Computed values

Compound; Symmetry; Case; Functional; Remark; Result
α-AgSbS2; C2/c; -0.75% uniaxial strain along [001]; MACE-MPA-0 (machine-learned potential); -; "energy difference ΔE with respect to the unstrained lattice 0.134 meV atom⁻¹; uniaxial stress (tension positive) -0.230 GPa"
Hg5S2Se2Te; Imm2; on the lattice of Cd5S2Se2Te; DFT-PBEsol; -; "mean nearest-neighbour distance 2.585 angstrom; average Hg-site bond length (4 nearest neighbors) 2.630 angstrom"
N8 Si3 Sn3; Pm; +2.4% biaxial strain in the (010) plane, other dimensions held; DFT-PBEsol; doubtful; hole effective mass m_h* harmonically averaged over directions 1.913 m_0
N2 Si1 Zn1; R3m; -; DFT (LDA); -; enthalpy of formation -0.82 eV atom⁻¹